Computed values

1. amorphous mixed oxide of indium, gallium and zinc in the atomic proportions 3:1:2, Ga atom (bonded to 5 O; to 4 O without the defect; 3.33 Å from the defect) at an O vacancy holding one H (charge +1; as H on metal; the missing O was bonded to 4 In; nearest metals In at 2.0 Å, In at 2.3 Å, In at 2.4 Å, In at 2.4 Å and In at 3.4 Å): r2SCAN (remark: such values missed their lab check; a learned potential made the glass; the structure isn't a minimum in HSE06; includes a lasting rearrangement of the glass; the sign means little, as η is near 1) quadrupole coupling C_Q of ⁷¹Ga 22.6 MHz, field-gradient asymmetry η 0.98
2. Ga2O3 in the amorphous state, Ga atom (bonded to 5 O; 3.88 Å from the defect) at interstitial H (charge +1; as a hydroxyl; nearest metals Ga at 2.4 Å, Ga at 2.5 Å, Ga at 2.6 Å, Ga at 2.7 Å and Ga at 3.2 Å): r2SCAN (remark: such values missed their lab check; a learned potential made the glass) quadrupole coupling C_Q of ⁷¹Ga -24.0 MHz, field-gradient asymmetry η 0.38
3. amorphous mixed oxide of indium, gallium and zinc in the atomic proportions 1:3:2, Ga atom (bonded to 4 O; 1.99 Å from the defect) at an O vacancy holding one H (charge +1; as H on metal; the missing O was bonded to 3 Ga; nearest metals Ga at 1.7 Å, Ga at 1.9 Å, Ga at 2.0 Å, Zn at 3.5 Å and Zn at 3.5 Å): r2SCAN (remark: such values missed their lab check; a learned potential made the glass) quadrupole coupling C_Q of ⁷¹Ga 28.2 MHz, field-gradient asymmetry η 0.54
4. amorphous mixed oxide of indium, gallium and zinc in the atomic proportions 2:1:2, Ga atom (bonded to 4 O at 1.79 to 1.89 Å), undefected host, quenched structure no. 4: LAK on r²SCAN geometries (remark: such values missed their lab check; a learned potential made the glass) quadrupole coupling C_Q of ⁷¹Ga 14.0 MHz
5. amorphous InGaZnO4, Ga atom (bonded to 4 O; 3.04 Å from the defect) at interstitial H (charge -1; as a hydroxyl; nearest metals Ga at 2.2 Å, Zn at 2.4 Å, Ga at 2.4 Å, In at 2.9 Å and Ga at 3.0 Å): HSE06 on r²SCAN geometries (remark: such values missed their lab check; a learned potential made the glass; metals trap two of the electrons, and in HSE06 such forms are almost never as stable as charge +1; includes a lasting rearrangement of the glass) quadrupole coupling C_Q of ⁷¹Ga -11.7 MHz
6. indium gallium oxide (amorphous, 1 In per 2 Ga), Ga atom (bonded to 4 O; 3.39 Å from the defect) at interstitial H (charge +1; as a hydroxyl; nearest metals Ga at 2.3 Å, In at 2.5 Å, In at 2.5 Å, Ga at 2.7 Å and Ga at 2.9 Å): r2SCAN (remark: such values missed their lab check; a learned potential made the glass) quadrupole coupling C_Q of ⁷¹Ga 23.2 MHz, field-gradient asymmetry η 0.48
7. amorphous mixed oxide of indium, gallium and zinc in the atomic proportions 4:2:3, Ga atom (bonded to 4 O; 3.26 Å from the defect) at an O vacancy (charge +2; the missing O was bonded to 2 In, 1 Ga and 1 Zn; nearest metals Zn at 2.0 Å, In at 2.2 Å, Ga at 2.3 Å, In at 2.6 Å and Zn at 3.1 Å): r2SCAN (remark: such values missed their lab check; a learned potential made the glass) quadrupole coupling C_Q of ⁷¹Ga 20.5 MHz, field-gradient asymmetry η 0.60
8. amorphous mixed oxide of indium, gallium and zinc in the atomic proportions 2:2:1, Ga atom (bonded to 4 O; 2.32 Å from the defect) at interstitial H (charge -1; as a hydroxyl; nearest metals Ga at 2.3 Å, In at 2.4 Å, In at 2.4 Å, Zn at 2.5 Å and Ga at 2.5 Å): r2SCAN (remark: such values missed their lab check; a learned potential made the glass; it may ionize in a larger cell; metals trap two of the electrons, and in HSE06 such forms are almost never as stable as charge +1) quadrupole coupling C_Q of ⁷¹Ga 17.1 MHz, field-gradient asymmetry η 0.47
9. amorphous mixed oxide of indium, gallium and zinc in the atomic proportions 2:1:1, Ga atom (bonded to 5 O; to 4 O without the defect; 3.59 Å from the defect) at an O vacancy holding one H (charge -1; as H on metal; the missing O was bonded to 2 In and 2 Zn; nearest metals Zn at 1.5 Å, Zn at 2.1 Å, In at 2.5 Å, In at 2.5 Å and In at 2.9 Å): LAK on r²SCAN geometries (remark: such values missed their lab check; a learned potential made the glass; it may ionize in a larger cell; metals trap two of the electrons, and in HSE06 such forms are almost never as stable as charge +1; includes a lasting rearrangement of the glass) quadrupole coupling C_Q of ⁷¹Ga 20.7 MHz
10. indium gallium oxide (amorphous, 2 In per 1 Ga), Ga atom (bonded to 5 O; 2.59 Å from the defect) at an O vacancy (charge +2; the missing O was bonded to 1 In and 2 Ga; nearest metals Ga at 2.1 Å, In at 2.4 Å, Ga at 2.6 Å, In at 3.3 Å and In at 3.3 Å): r2SCAN (remark: such values missed their lab check; a learned potential made the glass) quadrupole coupling C_Q of ⁷¹Ga -20.8 MHz, field-gradient asymmetry η 0.51
11. amorphous In-Ga oxide (In:Ga = 1:5), Ga atom (bonded to 5 O at 1.81 to 2.22 Å), defect-free, quenched sample 2: LAK on r²SCAN geometries (remark: such values missed their lab check; a learned potential made the glass) quadrupole coupling C_Q of ⁷¹Ga 26.0 MHz
12. gallium zinc oxide (amorphous, 1 Ga per 2 Zn), Ga atom (bonded to 4 O at 1.83 to 1.89 Å), undefected host, quenched structure no. 1: r2SCAN (remark: such values missed their lab check; a learned potential made the glass) quadrupole coupling C_Q of ⁷¹Ga 16.3 MHz, field-gradient asymmetry η 0.83
13. amorphous mixed oxide of indium, gallium and zinc in the atomic proportions 1:4:1, Ga atom (bonded to 5 O; 3.97 Å from the defect) at an O vacancy holding two H (charge 0; as two H on metals; the missing O was bonded to 1 In and 2 Ga; nearest metals Ga at 2.1 Å, Ga at 2.4 Å, In at 2.5 Å, Ga at 2.9 Å and Ga at 3.3 Å): r2SCAN (remark: such values missed their lab check; a learned potential made the glass) quadrupole coupling C_Q of ⁷¹Ga -10.3 MHz, field-gradient asymmetry η 0.84
14. amorphous In-Ga-Zn oxide (In:Ga:Zn = 1:2:1), Ga atom (bonded to 4 O at 1.82 to 1.89 Å) (the higher in coupling of 2 such), defect-free, quenched sample 2: LAK on r²SCAN geometries (remark: such values missed their lab check; a learned potential made the glass) quadrupole coupling C_Q of ⁷¹Ga 20.1 MHz
15. indium gallium oxide (amorphous, 1 In per 1 Ga), Ga atom (bonded to 4 O; 3.57 Å from the defect) at interstitial H (charge +1; as a hydroxyl; nearest metals Ga at 2.5 Å, Ga at 2.7 Å, In at 2.7 Å, In at 2.7 Å and Ga at 2.8 Å): r2SCAN (remark: such values missed their lab check; a learned potential made the glass) quadrupole coupling C_Q of ⁷¹Ga 15.5 MHz, field-gradient asymmetry η 0.57
16. amorphous mixed oxide of indium, gallium and zinc in the atomic proportions 1:1:2, Ga atom (bonded to 4 O; 2.63 Å from the defect) at an O vacancy (charge +2; the missing O was bonded to 1 In, 1 Ga and 2 Zn; nearest metals Zn at 2.4 Å, Zn at 2.4 Å, Ga at 2.6 Å, Zn at 3.3 Å and Ga at 3.4 Å): HSE06 on r²SCAN geometries (remark: such values missed their lab check; a learned potential made the glass; includes a lasting rearrangement of the glass) quadrupole coupling C_Q of ⁷¹Ga 28.6 MHz
17. amorphous In-Ga-Zn oxide (In:Ga:Zn = 1:1:4), Ga atom (bonded to 4 O; 3.10 Å from the defect) at interstitial H (charge +1; as a hydroxyl; nearest metals Zn at 2.5 Å, Zn at 2.5 Å, In at 2.6 Å, Zn at 2.7 Å and In at 2.7 Å): HSE06 on r²SCAN geometries (remark: such values missed their lab check; a learned potential made the glass; includes a lasting rearrangement of the glass) quadrupole coupling C_Q of ⁷¹Ga 10.1 MHz
18. amorphous mixed oxide of indium, gallium and zinc in the atomic proportions 3:1:1, Ga atom (bonded to 4 O; 3.99 Å from the defect) at an O vacancy (charge +2; the missing O was bonded to 1 In and 3 Zn; nearest metals Zn at 2.2 Å, Zn at 2.6 Å, In at 2.7 Å, Zn at 2.7 Å and Zn at 3.3 Å): LAK on r²SCAN geometries (remark: such values missed their lab check; a learned potential made the glass) quadrupole coupling C_Q of ⁷¹Ga -18.8 MHz